Calculations on HCO on Rh(100) with rev-vdW-DF2 yield a nearest surface Rh distance from adsorbate C of 2.04 Å, a nearest surface Rh distance from adsorbate O of 2.13 Å, a d(C–H) in the adsorbate of 1.11 Å and a d(C–O) in the adsorbate of 1.35 Å.